First-principles data

When La2Ni2SiP [No. 187] is calculated with PBEsol, the elastic stiffness c33 is 153.6 GPa, the elastic stiffness c44 is 48.37 GPa, the intraband plasma frequency ωp (isotropic average) is 2.905 eV, the unscreened plasma energy in the basal plane is 3.514 eV, the direction-averaged ρλ is 24.79 10⁻¹⁶ Ω m² and the basal-plane resistivity scaling figure of merit (ρ0λ) is 17.32 10⁻¹⁶ Ω m².